DFT results

DFT-HSE06 predicts that the (101) surface of Cu2InGaS4 (I-4) (ending in S over Ga, from the bulk band edges) has an ionization energy of 6.02 eV.